Computed values

PBEsol on HSE06 geometries gives a B_Si-Mn_i pair in diamond cubic Si (charge 0, spin 2, about Cs symmetry, nucleus: Si with 1 B at 2.08 Å and 3 Si at 2.39 Å, 4.32 Å from the atom with the most spin) a Voronoi spin population of the atom of 0.019 electrons. r²SCAN on HSE06 geometries predicts that Mg on Hf's site next to a vacancy of O in monoclinic HfO2 [P21/c] (charge -1, spin 1/2, on the O site with 3 Hf at a mean 2.08 Å, about C1 symmetry, nucleus: Hf with 6 O at 2.04 to 2.23 Å, 3.39 Å from the atom with the most spin) has a Voronoi spin population of the atom of 0.242 electrons. DD-PBE0 on HSE06 geometries gives a V_Ga center in cubic GaP (charge 0, spin 3/2, about Td symmetry, nucleus: Ga with 4 P at 2.36 Å, 7.16 Å from the atom with the most spin, mean of 4 alike) a Voronoi spin population of the atom of 0.000 electrons. hybrid DFT (HSE06) gives an O_C center in 4H-SiC (4H polytype, charge +1, spin 1/2, on the hexagonal site of C, about Cs symmetry, nucleus: Si with 4 C at 1.87 to 1.89 Å, 2.89 Å from the atom with the most spin, mean of 2 alike) a Voronoi spin population of the atom of 0.028 electrons, a PAW-sphere s spin population of the atom of 0.004 electrons, a p-orbital spin population in the atom's PAW sphere of 0.004 electrons and a d-orbital spin population in the atom's PAW sphere of 0.006 electrons. hybrid DFT (HSE06) gives Mg on Si's site next to O on N's site in β-Si3N4 [P63/m] (charge +1, spin 1, on the N site with 3 Si at a mean 1.74 Å, about C1 symmetry, nucleus: Si with 4 N at 1.72 to 1.74 Å, 4.11 Å from the atom with the most spin, mean of 2 alike) a Voronoi spin population of the atom of 0.000 electrons, a PAW-sphere s spin population of the atom of -0.003 electrons, a p-orbital spin population in the atom's PAW sphere of -0.007 electrons and a d-orbital spin population in the atom's PAW sphere of 0.005 electrons. PBEsol on HSE06 geometries gives Cu on Ti's site in anatase TiO2 [I41/amd] (charge -2, spin 1/2, about C2v symmetry, nucleus: Cu with 6 O at 1.95 to 2.32 Å, part of the defect and with the most spin) a Voronoi spin population of the atom of 0.604 electrons. r²SCAN on HSE06 geometries gives a Hf_Si-V_O pair in low quartz (SiO2) (charge -1, spin 1/2, about C1 symmetry, nucleus: Si with 3 O at 1.68 Å and 1 Hf at 2.62 Å, 2.62 Å from the atom with the most spin) (remark: a lower, rearranged state exists) a Voronoi spin population of the atom of 0.167 electrons. hybrid DFT (HSE06) gives Si on Zn's site next to a vacancy of Zn in wurtzite ZnO [P63mc] (charge +2, spin 1, about Cs symmetry, nucleus: Si with 4 O at 1.62 to 1.68 Å, part of the defect, 4.85 Å from the atom with the most spin) a Voronoi spin population of the atom of 0.000 electrons. r²SCAN on HSE06 geometries gives As on Ga's site in zinc-blende GaAs [F-43m] (charge +1, spin 1/2, about Td symmetry, nucleus: Ga with 4 As at 2.45 to 2.46 Å, 4.63 Å from the atom with the most spin, mean of 12 alike) a Voronoi spin population of the atom of 0.000 electrons. hybrid DFT (HSE06) gives a Cu_Si center in zincblende Si0.5Ge0.5 (an ordered alloy, charge -2, spin 1/2, about Cs symmetry, nucleus: Si with 4 Ge at 2.40 to 2.41 Å, 6.12 Å from the atom with the most spin, mean of 2 alike) a Voronoi spin population of the atom of 0.013 electrons, a PAW-sphere s spin population of the atom of 0.001 electrons and a p-orbital spin population in the atom's PAW sphere of 0.005 electrons.